DFT results

## LaAuCu2 (11-20) surface (R3m), 4.3 Å film
HSE06 results
computed band-gap energy: 0.00 eV

## Cs2GeF2Cl4 (I4/mmm)
DD-RSH-CAM results
computed band-gap energy: 7.28 eV

## Co2HfSi2 (I4/mmm), point defect Ag_Co, 1 in 10
PBEsol results
DOS near EF (about ±0.4 eV): 0.587 states/eV per atom

## InGa6P7 (P1), neutral Ga vacancy (site 2 of 3), 28-atom cell
r2SCAN results
remark: doubtful: the moment doesn't fit the electron count, so bands are partly filled on this k-mesh
total spin magnetic moment of the cell: 1.667 Bohr magnetons
maximum site-projected spin moment: 0.398 Bohr magnetons

## ZrSn4S4Se6 (P3m1), neutral point defect Zr_Sn (site 3 of 4), 45-atom cell, from the pure elements
rVV10 results
defect formation energy: -2.43 eV

## Ba2SrMg3O6 (C2)
HSEsol results
atomic volume: 15.9 Å^3/atom

## Fe5Ni (P-1)
PBEsol results
remark: doubtful: it relaxed to a cell whose proportions differ from the given one's by over 8%
magnetization M: 2.19 μB per atom

## Rb2NaMnH6 (11-20) surface (P-3m1), 5.9 Å film
HSE06 results
magnetization M: 0.20 μB per atom

## Hf2IrSi2 (P4/mbm)
PBEsol results
compression modulus: 199 GPa

## Ta5Nb6Pd (001) surface (Immm), 13.7 Å film
r2SCAN results
work function Φ: 4.61 eV

## MgInAl (I4mm), neutral point defect In_Mg, 27-atom cell
HSE06 results
DOS near EF (about ±0.4 eV): 0.397 states/eV per atom

## Ba3Mg2As4 (C2/m), Rb substituting for Ba (6-fold site), 1 in 12
GAM results
energy of substitution: 1.15 eV

## Cr2InCl6 (P-31m), (11-20) surface, 9.3 Å film
LDA results
ionization energy: 5.59 eV

## Ru2Co3NiAl6 (Pmmm)
BEEF-vdW results
DOS near EF (about ±0.4 eV): 0.442 states/eV per atom

## inverse Heusler Mn2CoAl, point defect Zr_Al, 1 in 8
PBEsol+DMFT results
long-time d-shell moment in the paramagnet (maximum over sites): 2.570 Bohr magnetons
largest instantaneous d-electron local moment: 2.981 Bohr magnetons

## Y2Pt3AuAl4 (P-4m2), neutral point defect Au_i, 30-atom cell, from the pure elements
r2SCAN+rVV10 results
remark: doubtful: a label or description may not fit the structure that was computed
defect formation energy: 1.56 eV

## NbPt3 (P21/m), Al substituting for Pt (site 3 of 4), 1 in 24
HSE06 results
DOS near EF (about ±0.4 eV): 0.359 states/eV per atom

## Nb5V (110) surface (C2/m), 9.2 Å film
r2SCAN results
DOS near EF (about ±0.2 eV): 1.317 states/eV per atom

## Pb2SeTe (001) surface (I4_1/amd), 9.4 Å film
HSE06 results
ionization energy: 4.67 eV

## MgRuCoGe (F-43m), neutral point defect Ge_Ru, 32-atom cell, from the pure elements
PET-OMat-S (machine-learned potential) results
defect formation energy: 1.25 eV

## Ir4RhAl5 (110) surface (P4/mmm), 8.5 Å film
r2SCAN results
surface formation energy: 2.11 J/m²

## Mg7In (C2/m), neutral point defect v_Mg (next to 2 In and 10 Mg), 32-atom cell, In-rich
mBEEF results
remark: doubtful: it includes the strain energy of another functional's geometry
defect formation energy: 0.79 eV

## MgNi2P2 (I4/mmm), point defect Pt_Ni, 1 in 10
SevenNet-0 (machine-learned potential) results
energy of substitution: 0.11 eV

## YbCoIn5 (P4/mmm), neutral In vacancy (11-fold site), 28-atom cell
r2SCAN results
mean radial displacement of the defect's first coordination shell (positive outward): -0.139 Å
maximum host-atom displacement Δr_max: 1.391 Å

## SrNiGe2 (100) surface (Cmmm), 4.1 Å film
r2SCAN results
remark: doubtful: the cells may differ in a second way, such as a distortion that only some of them made, so their differences needn't come from the stated change
surface formation energy: 0.91 J/m²

## MgMo2Si2 (100) surface (P4/mbm), 9.9 Å film
PBEsol results
surface formation energy: 2.65 J/m²

## Mg2ZnO3 (P4_2/mmc), point defect Al_Zn, 1 in 8
HSE06 results
computed largest spacing between adjacent energy levels near the Fermi level: 3.489 eV
computed gap between the highest occupied and lowest unoccupied levels: 0.000 eV

## Hf3ZrNb2N6 (P-6m2)
MS-PBEl results
DOS near EF (about ±0.4 eV): 0.327 states/eV per atom

## TiSn3S7Se (R3m), point defect Bi_Sn, 1 in 6
MACE-MPA-0 (machine-learned potential) results
energy of substitution: 0.85 eV

## LiH2N, point defect Ni_Li in a sheet, 25% Ni
MS2 results
EA: 3.05 eV

## Y6MnAs2 (P-62m)
PBEsol results
magnetization M: 0.01 μB per atom

## Rh4CuZnGa2 (P4/mmm), neutral point defect Zn_Rh, 32-atom cell, from the pure elements
PET-OMat-S (machine-learned potential) results
defect formation energy: 0.46 eV